Relaxed structures from a DFT study of a Ga vacancy near the interface of HfO2 on GaN(0001)

They can include metastable forms and reference structures, such as a clean host or a free molecule. Learned potentials proposed many of the starting structures, and made any amorphous part.

A periodic cell (Ga149H8Hf72N150O146, charge +4, net moment 1 μB), relaxed in HSE06:
525
Lattice="11.037 11.47 0 -11.92 11.47 0 0.3635 -0.1144 23.3649" pbc="T T T"
N -2.534 2.62 0.058
N 2.573 4.009 0.14
N -0.52 4.741 0.147
N -6.593 6.412 0.146
N 4.883 6.406 0.135
N -1.205 7.872 0.107
N -10.489 10.27 0.105
N 1.004 10.266 0.139
N -5.191 11.905 0.09
N 6.288 11.899 0.074
N -2.971 14.074 0.099
N -6.15 14.886 0.104
N 5.351 14.874 0.05
N 2.129 15.46 0.103
N 1.389 18.502 0.139
N -1.665 19.351 0.079
N 0.581 1.628 0.156
N 7.013 8.642 0.215
N -4.469 8.65 0.215
N -7.313 9.359 0.226
N 4.177 9.359 0.23
N 0.134 13.072 0.201
N -0.941 16.195 0.157
N -3.465 5.661 0.276
N 1.865 7.054 0.251
N -2.144 10.935 0.343
N 9.34 10.94 0.305
N -8.266 12.475 0.325
N -3.908 17.113 0.281
N 3.236 12.469 0.373
Ga 4.373 4.592 0.747
Ga 0.563 8.45 0.725
Ga -2.645 9.081 0.715
Ga 3.933 16.055 0.709
Ga 0.11 19.91 0.694
Ga -3.086 20.56 0.71
Ga -0.762 2.933 0.794
Ga -3.918 3.805 0.762
Ga 1.242 5.269 0.816
Ga -1.644 6.116 0.84
Ga 5.854 10.092 0.835
Ga -8.686 10.615 0.751
Ga 2.813 10.617 0.759
Ga -3.431 12.322 0.808
Ga 8.053 12.33 0.768
Ga -6.532 13.118 0.85
Ga 4.965 13.116 0.85
Ga -1.183 14.387 0.835
Ga -4.375 15.268 0.792
Ga 0.819 16.737 0.799
Ga -2.083 17.589 0.821
Ga 3.597 7.647 0.939
Ga -5.63 10.094 0.852
Ga -9.676 13.697 0.904
Ga 1.809 13.687 0.898
Ga 3.094 19.087 0.907
Ga -4.844 6.874 0.954
Ga -11.812 11.416 0.962
Ga -0.333 11.405 0.991
Ga -5.278 18.336 0.953
N -3.902 3.824 2.741
N -2.591 9.14 2.733
N -8.751 10.677 2.746
N 8.032 12.237 2.737
N 4.001 16.051 2.711
N 0.066 19.868 2.7
N -3.036 20.61 2.717
N -0.8 3.013 2.788
N 4.431 4.579 2.756
N 1.348 5.303 2.78
N -1.693 6.104 2.808
N 0.52 8.402 2.75
N -5.652 9.982 2.804
N 5.838 9.984 2.797
N 2.739 10.687 2.764
N -3.452 12.236 2.772
N -6.547 13.014 2.791
N 4.946 13.023 2.789
N -9.65 13.735 2.841
N 1.825 13.74 2.837
N -1.249 14.478 2.803
N -4.351 15.288 2.77
N 0.91 16.794 2.762
N -2.149 17.576 2.782
N 3.127 19.098 2.827
N -4.813 6.865 2.856
N 3.591 7.632 2.873
N -0.375 11.425 2.896
N -5.255 18.328 2.861
N -0.816 22.894 2.862
Ga -2.579 2.539 3.387
Ga 2.683 4.058 3.44
Ga -0.391 4.795 3.443
Ga -3.465 5.59 3.419
Ga 4.904 6.324 3.433
Ga 1.798 7.075 3.355
Ga -1.26 7.9 3.369
Ga -4.348 8.672 3.409
Ga 7.139 8.67 3.406
Ga -7.427 9.425 3.395
Ga 4.074 9.45 3.381
Ga -10.501 10.144 3.407
Ga 0.994 10.17 3.397
Ga -2.17 10.918 3.413
Ga 9.313 10.916 3.394
Ga -5.216 11.752 3.428
Ga 6.279 11.757 3.41
Ga -8.311 12.45 3.405
Ga 3.178 12.475 3.391
Ga -3.024 14.012 3.42
Ga -6.129 14.801 3.397
Ga 5.357 14.817 3.377
Ga 2.253 15.544 3.395
Ga -0.84 16.279 3.409
Ga -3.899 17.058 3.437
Ga 4.442 17.811 3.417
Ga 1.344 18.581 3.397
Ga -1.697 19.369 3.377
Ga 0.501 1.747 3.453
Ga 0.062 13.232 3.463
N 5.361 14.785 5.338
N 0.495 1.743 5.397
N 2.681 4.061 5.422
N -0.373 4.813 5.434
N -3.468 5.592 5.375
N 4.899 6.345 5.406
N 1.815 7.051 5.361
N -1.237 7.891 5.39
N -4.333 8.647 5.376
N 7.121 8.64 5.377
N -7.431 9.399 5.355
N 4.044 9.424 5.361
N 0.971 10.174 5.389
N -2.15 10.921 5.38
N 9.319 10.915 5.356
N -5.222 11.71 5.377
N 6.256 11.708 5.362
N -8.318 12.449 5.361
N 3.163 12.475 5.354
N 0.051 13.231 5.412
N -3.033 13.996 5.39
N 8.446 13.987 5.354
N -6.131 14.775 5.361
N 2.257 15.541 5.358
N -0.842 16.286 5.378
N -3.929 17.058 5.401
N 4.467 17.823 5.367
N 1.36 18.578 5.363
N -1.715 19.348 5.354
N 0.506 21.618 5.368
Ga 3.571 7.638 5.817
Ga 0.547 8.376 5.812
Ga 2.267 2.238 5.989
Ga -0.834 3.005 6.009
Ga 4.46 4.55 6.001
Ga -1.71 6.098 5.983
Ga -4.809 6.867 5.992
Ga 6.668 6.868 6.018
Ga 8.89 9.143 6.017
Ga -2.583 9.152 6.019
Ga -5.675 9.918 5.985
Ga 5.818 9.927 5.98
Ga -8.764 10.659 5.984
Ga 2.739 10.708 5.977
Ga -0.391 11.444 5.983
Ga 11.088 11.416 5.988
Ga -3.464 12.206 6.014
Ga 8.022 12.197 5.997
Ga -6.556 12.976 5.981
Ga 4.938 12.992 5.953
Ga 1.83 13.753 5.968
Ga -1.274 14.516 6.03
Ga -4.365 15.265 6.009
Ga 7.13 15.267 5.974
Ga 4.027 16.044 5.975
Ga 0.921 16.802 6.002
Ga -2.153 17.571 6.009
Ga 3.13 19.092 5.982
Ga 0.041 19.845 6.013
Ga 1.375 5.306 6.163
N -1.735 6.092 7.949
N 3.328 7.674 7.907
N 1.071 8.269 7.933
N -5.677 9.903 7.938
N 5.787 9.899 7.944
N -8.773 10.634 7.934
N 2.74 10.713 7.947
N 11.076 11.414 7.945
N -6.545 12.957 7.931
N 4.948 12.962 7.901
N -9.646 13.658 7.939
N 1.822 13.742 7.919
N 7.135 15.248 7.931
N 4.034 16.032 7.919
N 3.123 19.075 7.946
N -0.861 2.964 7.972
N 4.451 4.55 7.953
N -4.812 6.867 7.961
N 6.579 6.869 7.995
N -2.551 9.138 7.997
N 8.867 9.132 7.983
N -0.382 11.426 7.954
N -3.448 12.171 7.973
N 8.01 12.155 7.955
N -1.274 14.508 8.009
N -4.376 15.25 7.972
N 0.91 16.79 7.974
N -2.187 17.557 7.978
N 0.019 19.831 7.979
N 1.34 5.203 8.204
N 2.128 7.804 8.326
Ga -8.302 12.405 8.54
Ga 3.19 12.541 8.538
Ga 5.353 14.749 8.52
Ga 2.272 15.527 8.54
Ga 0.507 1.705 8.584
Ga 2.739 3.929 8.57
Ga -0.496 4.75 8.557
Ga -3.532 5.555 8.576
Ga -4.39 8.653 8.627
Ga 7.112 8.652 8.639
Ga -7.444 9.381 8.576
Ga 1.014 10.38 8.648
Ga 9.343 10.903 8.648
Ga -5.232 11.673 8.583
Ga 6.255 11.694 8.589
Ga 0.076 13.25 8.595
Ga 8.416 13.929 8.578
Ga -3.049 13.961 8.589
Ga -6.143 14.726 8.591
Ga -0.854 16.314 8.647
Ga -3.954 17.047 8.585
Ga 4.444 17.812 8.58
Ga 1.361 18.575 8.593
Ga -1.748 19.328 8.649
Ga 0.486 21.626 8.566
Ga 4.877 6.254 8.676
Ga 4.088 9.576 8.676
Ga -2.131 10.925 8.667
Ga -1.53 7.762 8.774
Ga 1.358 5.355 10.387
N 5.361 14.719 10.44
N -3.51 5.574 10.522
N -7.447 9.385 10.524
N 0.939 10.168 10.521
N -5.225 11.652 10.524
N 6.242 11.656 10.534
N -8.288 12.436 10.462
N 3.185 12.469 10.454
N 8.431 13.929 10.542
N -6.181 14.74 10.535
N 2.316 15.494 10.474
N -3.992 17.036 10.53
N 4.431 17.809 10.542
N 0.48 21.639 10.508
N 0.535 1.74 10.554
N 2.72 4.033 10.58
N -0.473 4.841 10.57
N 4.794 6.328 10.596
N -1.278 7.842 10.643
N -4.355 8.661 10.576
N 7.088 8.675 10.578
N 3.993 9.381 10.582
N -2.1 10.916 10.624
N 9.365 10.918 10.621
N 0.114 13.222 10.561
N -3.055 13.934 10.556
N 1.344 18.56 10.574
N -1.765 19.311 10.616
N -0.845 16.313 10.665
Ga 7.093 15.23 11.045
Ga 2.332 2.206 11.126
Ga -0.823 3.006 11.056
Ga -4.828 6.872 11.126
Ga 6.642 6.894 11.114
Ga -8.777 10.668 11.085
Ga 2.713 10.736 11.134
Ga 4.948 12.968 11.15
Ga 1.918 13.74 11.141
Ga -1.272 14.484 11.081
Ga -4.407 15.226 11.06
Ga 4.079 15.991 11.126
Ga 1.014 16.728 11.131
Ga 0.007 19.877 11.097
O 1.72 7.017 11.217
Ga 0.407 8.488 11.229
Ga -3.497 12.124 11.191
Ga 7.99 12.128 11.196
Ga -6.539 12.929 11.152
Ga 3.113 19.102 11.164
Ga 4.448 4.499 11.337
Ga -1.809 6.056 11.345
Ga 3.6 7.644 11.306
Ga 8.867 9.141 11.345
Ga -5.724 9.921 11.258
Ga 5.789 9.941 11.317
Ga 11.133 11.429 11.277
Ga -0.361 11.47 11.293
Ga -2.27 17.559 11.325
Ga -2.637 9.164 11.373
O -0.895 2.808 12.906
O 6.4 6.932 12.933
H -2.588 9.192 12.92
H 8.836 9.207 12.899
O -8.85 10.799 12.905
O 2.534 11.027 12.893
O 4.899 12.786 12.938
O -1.343 14.225 12.92
O -4.435 15.091 12.92
O 7.09 15.148 12.901
O 4.405 15.706 12.943
O 1.65 16.696 12.932
O -5.028 6.863 12.963
O 0.612 8.734 13.046
O -6.481 12.716 12.96
O -9.412 13.426 12.975
O 2.056 13.867 13.024
O 2.961 19.283 13.046
O 0.163 20.008 12.973
O -2.227 6.211 13.112
O 3.449 7.777 13.147
O -5.831 9.881 13.111
O -11.515 11.533 13.147
O -0.087 11.584 13.134
O -3.599 12.026 13.103
O 7.869 12.101 13.121
O -2.82 17.592 13.098
O 5.661 9.931 13.155
O -7.27 15.872 13.186
Hf 1.562 7.154 13.901
Hf -3.123 13.89 13.916
Hf 8.386 13.95 13.932
Hf 1.142 18.462 13.873
Hf 0.719 2.051 13.973
Hf 0.251 13.443 14.014
Hf -5.278 16.676 14.025
Hf -4.956 5.098 14.089
Hf -6.314 8.003 14.139
Hf -7.973 12.285 14.074
Hf -10.302 10.112 14.242
Hf 3.511 12.332 14.189
Hf 5.234 8.137 14.264
Hf 2.959 15.804 14.342
Hf 1.243 10.292 14.39
O 1.611 3.729 14.633
O 0.046 5.996 14.556
O 4.327 17.495 14.616
Hf -4.585 11.012 14.652
Hf 7 11.13 14.743
O -0.443 17.397 14.655
O 5.051 6.223 14.823
Hf -1.971 6.13 15.042
O -4.642 8.946 14.951
O 6.938 9.009 15.01
O -2.927 15.532 15.04
Hf -2.414 17.647 15.031
O -2.608 4.142 15.076
Hf 3.934 4.48 15.183
O 3.116 10.503 15.199
O 1.451 12.3 15.15
O 1.055 14.882 15.233
O -1.085 1.905 15.33
O 2.557 6.04 15.315
O -8.662 10.705 15.324
O 1.49 8.34 15.436
O -1.475 13.297 15.366
O 2.015 17.356 15.418
O 1.036 19.729 15.431
O -6.348 11.749 15.521
O 5.161 11.914 15.546
O -4.186 13.127 15.527
O 3.544 14.03 15.471
O -3.97 6.369 15.613
O -10.513 12.536 15.561
O 7.33 13.176 15.551
O -7.946 13.793 15.584
O -4.378 17.641 15.609
O -6 15.484 15.661
O -0.15 10.175 15.825
O 5.621 15.579 15.78
O -0.578 21.583 15.754
O -2.935 10.649 15.883
O 8.67 10.777 15.883
O -7.243 8.424 15.995
Hf 0.843 4.83 16.156
O 4.321 8.459 16.157
O -2.168 19.399 16.194
O -1.735 7.843 16.323
Hf 0.285 16.417 16.361
Hf -3.675 8.733 16.659
Hf 7.998 8.972 16.689
Hf -1.26 11.632 16.683
Hf 10.661 11.777 16.653
Hf -5.91 13.585 16.719
Hf 5.599 13.72 16.727
O -1.226 5.065 16.807
Hf -7.338 10.344 16.845
Hf -2.039 3.081 16.929
Hf 4.261 10.468 16.87
Hf -2.552 14.615 16.894
O -1.911 16.74 16.855
O 2.66 4.198 16.989
Hf 2.978 7.2 16.999
Hf 2.556 18.597 16.985
O -5.245 10.107 17.107
O 6.322 10.233 17.104
Hf 2.077 13.683 17.08
Hf -0.396 20.057 17.14
O 0.305 3.195 17.238
O 4.585 5.689 17.17
Hf 0.038 8.609 17.207
Hf -9.432 13.537 17.168
O 0.833 6.521 17.348
O 4.214 17.32 17.281
Hf -4.795 5.46 17.389
O 1.982 15.817 17.414
Hf -5.234 16.948 17.434
O 0.372 12.691 17.525
O -4.42 14.954 17.499
O 0.363 18.102 17.472
O 7.148 14.92 17.59
O 3.098 11.992 17.731
O -0.556 15.109 17.668
O -8.299 11.931 17.822
O 1.694 20.401 17.825
O -4.709 7.498 17.936
O 6.989 7.504 17.86
O 2.049 8.89 17.885
O 1.058 0.911 18.039
O -2.142 12.923 18.026
O 9.514 12.891 18.02
O 4 14.31 18.123
O -1.246 21.644 18.144
O -0.862 10.216 18.186
O -7.495 14.224 18.19
O 5.645 12.365 18.33
O -5.704 12.366 18.355
O -2.947 5.98 18.626
Hf -1.015 5.79 18.747
O -3.272 9.485 18.662
O 8.233 9.589 18.685
Hf 3.766 4.655 18.808
O -7.016 9.822 18.846
O 4.465 9.827 18.829
Hf 3.421 16.226 18.797
O -3.538 17.203 18.847
Hf -1.57 17.027 18.891
O 3.1 6.676 18.993
O -0.617 7.735 19.107
Hf -5.059 10.52 19.125
O 2.67 18.207 19.052
O -1.542 19.058 19.109
Hf 0.113 2.293 19.204
Hf 6.413 10.57 19.167
Hf -0.409 13.694 19.2
O -6.129 16.338 19.235
O 5.483 16.345 19.236
O 2.069 3.213 19.301
O -1.276 3.833 19.35
O 1.683 14.121 19.326
Hf 3.892 12.614 19.628
Hf -8.592 8.907 19.715
Hf 2.898 8.908 19.729
Hf -7.502 12.52 19.686
O -1.876 15.142 19.678
Hf -3.956 19.065 19.694
Hf -3.696 7.563 19.757
Hf 9.713 10.517 19.905
Hf -1.806 10.405 19.955
O -0.496 11.988 20.314
O -0.12 0.638 20.422
O 6.497 8.912 20.426
O 2.374 10.697 20.361
O -3.496 11.578 20.427
O 7.933 11.654 20.389
O -5.045 8.927 20.492
O -9.001 10.687 20.469
O 5.303 11.524 20.735
O -6.319 13.927 20.736
O 5.145 13.963 20.68
O 0.964 16.556 20.726
O -6.114 11.48 20.752
O 0.926 19.324 20.813
O -1.406 5.921 20.933
O -2.365 8.6 20.894
O 3.505 16.166 20.945
O 3.896 4.696 20.974
O 1.502 7.952 20.975
O -2.833 20.253 20.981
O 1.344 5.278 21.062
O -7.474 7.904 21.137
O 4.095 7.91 21.079
O -9.048 13.035 21.133
Hf -5.752 15.849 21.142
O -1.827 17.349 21.075
O -0.663 21.327 21.127
O 0.156 2.945 21.229
O -4.614 6.438 21.216
O 7.552 14.907 21.195
Hf 5.72 15.855 21.152
O -5 17.92 21.18
Hf -0.517 7.796 21.291
O -0.316 9.833 21.291
O 2.537 12.934 21.348
O -0.239 14.302 21.297
O -3.979 14.87 21.292
Hf -1.066 19.301 21.273
Hf 1.7 14.791 21.424
Hf 2.204 17.893 21.438
Hf 2.119 3.442 21.474
Hf -4.742 12.773 21.49
Hf 6.685 12.794 21.479
Hf -1.484 3.989 21.572
Hf 2.756 6.479 21.601
Hf -10.452 11.411 21.593
Hf 1.021 11.39 21.609
Hf -1.914 15.378 21.702
Hf 5.849 8.019 22.049
Hf -5.732 8.039 22.122
H -3.213 5.793 22.654
H -1.673 10.84 22.699
H 9.79 10.838 22.66
H -7.936 12.469 22.676
H 3.532 12.46 22.721
H -3.657 17.225 22.654
